DFT results

According to DFT (r2SCAN), monoclinic Al2(Se2O5)(SeO3)2 [Pc] (at 600 K) has a third-order anharmonic force in classically sampled thermal configurations as a percent of the harmonic force of 20, a 4ph percentage of the scattering rate of heat-carrying modes of 16 and a Wigner coherence term as a percentage of total κL of 37.
At the hybrid DFT (HSE06) level, monoclinic AgFe(SeO4)2 [C2/m] shows a high-frequency dielectric constant of 3.46, a refractive index of 1.86, a birefringence of 0.063, a below-gap reflectance of 0.091 and an electronic polarisability of 17.7 Å³ per formula unit.